Simulation summary

Task: estimate the HSE06-D3(BJ)//r²SCAN+rVV10 result for the etch step (*O)3SiF + HF(g) + H2O(g) → (*O)2SiF2 + *OH + H2O(g) (HF breaking the Si-O back bond, with H2O as the proton's relay) on α-cristobalite SiO2(101) with 4.9 NH2 per nm² (1.63 nm² cell) (remark: not checked against measurements; a proton is already shared or passed in the adsorbed state; other bonds change too; the surface is metastable, as it has a lower form).
Answer: energy of co-adsorption of both molecules prior to reaction (exothermic negative) -1.19 eV

Q: What does HSE06 on r²SCAN geometries give for an O atom (of a hydroxyl; neighbours Zn at 1.99 Å (which has 4 O), Zn at 2.04 Å (4 O), Zn at 2.07 Å (5 O); H at 0.999 Å; 1.0 Å from the defect) at interstitial H (charge +1; as a hydroxyl; nearest metals Zn at 2.3 Å, Zn at 2.4 Å, Zn at 2.6 Å, Zn at 2.7 Å and Zn at 2.8 Å) in amorphous In-Zn oxide (In:Zn = 1:5) (remark: such values missed their lab check; a learned potential made the glass; includes a lasting rearrangement of the glass)?
A: The ¹⁷O quadrupole coupling C_Q (eQV_zz/h) is -4.39 MHz and the quadrupolar asymmetry parameter ηQ is 0.23.

Task: estimate the LAK on r²SCAN geometries result for an O atom (bonded to 2 In and 2 Zn; 2.76 Å from the defect) at an O vacancy holding two H (charge +2; as one H on metal and a hydroxyl; the missing O was bonded to 2 In and 2 Zn; nearest metals Zn at 2.2 Å, In at 2.2 Å, Zn at 2.3 Å, In at 2.6 Å and In at 2.9 Å) in a-In-Zn-O (cation ratio In:Zn = 2:1) (remark: such values missed their lab check; a learned potential made the glass; includes a lasting rearrangement of the glass).
Answer: ¹⁷O quadrupole coupling C_Q (eQV_zz/h) -2.87 MHz

Q: What does HSE06 give for zinc incorporated on the aluminum sublattice in ordered AlSb0.5As0.5 (P-4m2, tetragonal) (an ordered alloy) (remark: spin-orbit coupling matters here, and is left out; may be too deep; not converged with the cell's size; not checked against measurements)?
A: The (0/1-) CTL above the VBM is 0.29 eV and the (0/1-) CTL below the CBM is 1.05 eV.

Task: estimate the PBEsol result for the Σ3 (111)[1-10] symmetric tilt grain boundary in fluorite CoSi2 (pulled along its normal at 0 K with the lateral lattice held, 30-site bicrystal 3.8 Å across at its narrowest with boundaries 15 Å apart, 450 eV cutoff, strain counted from the clean bicrystal's length, tension positive) (remark: a lower structure of the boundary may exist; the cell has a further fault beside this boundary; not fully relaxed).
Answer: σn at ε = 16.5% 19.2 GPa and σn at ε = 18% 18.6 GPa

Q: What does HSE06 give for palladium incorporated on the silicon sublattice in 4H-SiC (4H polytype, charge +1, spin 1/2, on the hexagonal site of Si, about C3v symmetry, nucleus: C with 3 Si at 1.86 Å and 1 Pd at 2.09 Å, with the most spin)?
A: The principal ¹³C hyperfine coupling constant of smallest magnitude is 23.1 MHz, the A(¹³C) principal value (second largest in magnitude) is 23.1 MHz, the largest-magnitude principal value of the ¹³C hyperfine tensor is 124 MHz and the core-polarization contribution to the ¹³C isotropic hyperfine coupling constant is -38.7 MHz.

Q: What does r2SCAN give for N on O's site next to N on O's site in monoclinic HfO2 (P21/c) (on the O site with 3 Hf neighbours at a mean 2.08 Å and the O site with 3 Hf neighbours at a mean 2.08 Å, net spin 0 μB at charge 0 and 1 μB at charge -1, in a metastable form at charge -1) (remark: it has rearranged away from the named sites; one charge is never the lowest (negative U); the host also self-traps holes; such energies were too low in their lab check)?
A: The vertical emission energy for radiative capture of a hole by the defect in charge state -1 is 2.95 eV.

Task: estimate the r2SCAN result for hydrogen interstitial (H_i) in a-In-Al-Zn-O with In:Al:Zn = 3:1:2 (charge -1, as a hydroxyl whose O is bonded to Zn at 2.04 Å, In at 2.31 Å, In at 2.43 Å, with the next O 1.91 Å from H) (remark: a learned potential made the glass; this method's wavenumbers just missed their lab check).
Answer: O-H stretching vibration wavenumber without anharmonic correction 3578 cm-1, O-H bond length 0.971 Å and Bader charge on H 0.55 e

Q: What does PBEsol give for Mn_Pt at the 60° 1/2⟨110⟩ dislocation in Pt (Fm-3m, cubic) (Burgers vector 1/2⟨110⟩, line along ⟨110⟩, glide plane (111), one defect per 8.3 Å of line) (remark: the same calculation in r2SCAN missed its lab check in other metals; only the best place tried, as it's hardly bound or is repelled)?
A: The Eb to the dislocation, positive if attractive is 0.02 eV.

Q: What does ωB97M-V/C-PCM//B3LYP-D4 give for Sn-N cleavage by aqueous HF2⁻ etchant on surface-oxidized Sn nitride (surface cluster model SnF3-NHSn(OH)3) (3 further explicit waters, etchant at 1 mol/L, an alternative to the lowest path found, a path on which the metal first binds the new group) (remark: this method missed its lab check; the metal has fewer neighbors than in many solids, so may react far more easily than its film; the metal may hold too few waters; ωB97M-V's barriers on metals are below measured ones; forms with a further bridge, which can be much lower, were left out)?
A: The ΔG‡ at 25 °C (maximum rise in G from the reactants or any prior minimum) is 119.5 kJ/mol.

Q: What does HSE06 give for aluminum incorporated on the zirconium sublattice next to chlorine incorporated on the oxygen sublattice in monoclinic ZrO2 (in its lowest form at each charge) (remark: not checked against measurements)?
A: The ΔE^f (q = 0, hydrostatic, ΔV/V0 = -1.5%) is 88 meV, the ΔE^f (q = 0, hydrostatic, ΔV/V0 = +1.5%) is -99 meV, the change in defect formation energy at -2% biaxial strain in the (001) plane for charge state 0 is -163 meV, the change in defect formation energy at +2% biaxial strain in the (001) plane for charge state 0 is 8 meV, the change in defect formation energy at -1% strain under uniaxial stress along [100], charge state 0 is 18 meV and the change in defect formation energy at +1% strain under uniaxial stress along [100], charge state 0 is -17 meV.

Q: What does r2SCAN give for an O atom (bonded to 1 In, 1 Ga and 1 Zn; 3.13 Å from the defect) at an O vacancy (charge 0; the missing O was bonded to 1 In, 1 Ga and 2 Zn; nearest metals Ga at 1.6 Å, Zn at 1.7 Å, In at 2.1 Å, Zn at 2.6 Å and Ga at 3.3 Å) in amorphous In-Ga-Zn oxide (In:Ga:Zn = 1:1:4) (remark: not checked against measurements; a learned potential made the glass; with the core hole its sign may differ)?
A: The initial-state oxygen 1s core-electron binding energy minus its mean value in the film without defects is -0.02 eV and the O 1s binding energy shift in the initial-state approximation, relative to the same atom without the defect is 0.11 eV.

Task: estimate the r²SCAN-D4/SMD//B3LYP-D4 with no outer waters result for the aqueous conversion of [Bi(H3SiO4)(OH)(H2O)5]⁺ (distorted pentagonal bipyramidal, singlet, ligand bound by 1 O, protonated at O ×3) to [Bi(H3SiO4)(OH)(H2O)3]⁺ (square pyramidal, singlet, ligand bound by 1 O, protonated at O ×3) (balanced by liquid water; ligand, in any protonation state: silicate) (remark: not checked against measurements).
Answer: standard Gibbs free energy change at 25 °C -13.9 kJ/mol

Task: estimate the B3LYP-D4/C-PCM with no outer waters result for the aqueous [TiCl(OH)(H2O)4]⁺ ion (octahedral, doublet).
Answer: O–H bond length for the most positively charged H 0.972 Å, ZPVE 290.2 kJ/mol and CN of Ti 6

Task: estimate the HSE06 on r²SCAN geometries result for an In atom (bonded to 5 O; 3.72 Å from the defect) at an O vacancy holding two H (charge 0; as two H on metals; the missing O was bonded to 2 In, 1 Ga and 1 Zn; nearest metals In at 2.0 Å, Ga at 2.3 Å, Zn at 2.6 Å, In at 2.6 Å and Zn at 3.5 Å) in amorphous InGaZnO4 of low density (4.75 g/cm³) (remark: such values missed their lab check, which had only other elements; a learned potential made the glass; includes a lasting rearrangement of the glass; the sign means little, as η is near 1).
Answer: ¹¹⁵In nuclear quadrupole coupling constant (C_Q) -186 MHz

Task: estimate the r2SCAN result for W (Pm-3n) (A15 structure, in tension along [100], other stresses relaxed).
Answer: effective elastic modulus of the slowest sound wave at tensile strain ε = 10% 33.5 GPa and effective elastic modulus of the slowest sound wave at tensile strain ε = 12.5% 24.1 GPa